Simulation summary

r²SCAN+rVV10 run on clean α-quartz SiO2(0001) terminated with Si–O–Si bridges, reaction MeOH → OMe* + H* (dissociative adsorption), simulation cell of area 1.44 nm² (remark: the saddle covers only part of the step; the saddle may be that of another motion; so low a frequency is only rough) finished: TS imaginary frequency (lower bound) = 46 cm^-1